Simulation summary

With PET-OMat-S+D3(BJ) (machine-learned potential), we obtain for the neutral nitrogen self-interstitial (Nᵢ) in Ba₂ZnNAs (P2₁/m) (30-atom cell, from the pure elements) an energy of formation of 0.61 eV. Calculations on the neutral oxygen interstitial (Oᵢ) in RuCo₂Ni (P4/mmm) (32-atom cell) with r²SCAN yield a density of states within about 0.4 eV of the Fermi energy of 0.791 states/eV per atom, a spin polarization near EF of -30.09 %, a net spin magnetic moment per cell of 49.72 μ_B and a maximum site-projected spin moment of 2.129 μ_B. Calculations on the MgZr₄Zn (110) surface (P4/mmm) (6.6 Å film) with HSE06 yield a computed bandgap of 0.00 eV. With BEEF-vdW, we obtain for the Al₅P₂As₂Sb (010) surface (Cm) (6.0 Å film) (remark: doubtful: it includes the strain energy of another functional's geometry) a surface energy σ of 0.82 J m-2. Calculations on Zr₂Ni₄ZnAl (P3̄m1) with LDA yield a density of states within about 0.2 eV of the Fermi energy of 0.694 states/eV per atom. Calculations on the InGaAl₃Sb₅ (010) surface (Imm2) (6.6 Å film) with HSEsol yield an ionization energy of 5.12 eV. With r²SCAN, we obtain for Ta₂CrS₅Se (Cm) a magnetic moment of 0.22 μB/atom. Calculations on NbWGe₄ (C2/m) with optB86b-vdW (remark: doubtful: it includes the strain energy of another functional's geometry) yield a formation energy per atom of -0.14 eV per atom.